{"compound": "ScInSe2", "space_group": "#194", "system": "cell parameters taken from ScInS2", "method": "HSE03", "min. optical phonon freq. at Γ (imag. as negative) [cm^-1]": 49.59}
{"compound": "Ba3SrTa2S9", "space_group": "#164", "method": "MACE-MPA-0 (machine-learned potential)", "min. optical phonon freq. at Γ (imag. as negative) [cm^-1]": -88.25}
{"compound": "SrHfAu2", "space_group": "#123", "system": "cell parameters taken from SrHfPd2", "method": "HISS", "min. optical phonon freq. at Γ (imag. as negative) [cm^-1]": 79.31}
{"compound": "CuAgGeS2Te", "space_group": "Cm", "system": "+1.5% biaxial strain in the (010) plane", "method": "PET-MAD-S 1.6 (machine-learned potential)", "min. optical phonon freq. at Γ (imag. as negative) [cm^-1]": 40.61}
{"compound": "PtGe2", "space_group": "Fm-3m", "system": "on the lattice of PtSn2", "method": "hybrid DFT (HSE06)", "min. optical phonon freq. at Γ (imag. as negative) [cm^-1]": 85.34}
{"compound": "KLi2AsBr6", "space_group": "R-3", "method": "DFT (r2SCAN)", "min. optical phonon freq. at Γ (imag. as negative) [cm^-1]": 57.69, "average ε_∞": 3.402, "polarization-averaged long-wavelength refractive index": 1.844, "birefringence (n_e − n_o)": -0.248}
{"compound": "HfSeH2", "space_group": "Pmn21", "method": "DFT (r2SCAN)", "min. optical phonon freq. at Γ (imag. as negative) [cm^-1]": 81.23}
{"compound": "AgCd2AlTe4", "space_group": "I-42m", "system": "at 1.5 GPa", "method": "PET-MAD-S 1.6+D3(BJ) (machine-learned potential)", "min. optical phonon freq. at Γ (imag. as negative) [cm^-1]": 24.38}
{"compound": "CdMg2S2Se", "space_group": "#160", "system": "pressure: 4 GPa", "method": "PET-OMat-S+D3(BJ) (machine-learned potential)", "min. optical phonon freq. at Γ (imag. as negative) [cm^-1]": 31.90}
{"compound": "PbZnS2", "space_group": "#31", "method": "DFT-LDA", "min. optical phonon freq. at Γ (imag. as negative) [cm^-1]": 18.64}
{"compound": "Ag4CaBi2", "space_group": "#166", "method": "PET-OMat-S (machine-learned potential)", "min. optical phonon freq. at Γ (imag. as negative) [cm^-1]": 40.70}
{"compound": "Al2GeSe", "space_group": "I-42d", "system": "+3% biaxial strain in the (001) plane, other dimensions held", "method": "DFT (r2SCAN)", "min. optical phonon freq. at Γ (imag. as negative) [cm^-1]": 99.97, "average ε_∞": 9.491, "polarization-averaged long-wavelength refractive index": 3.081}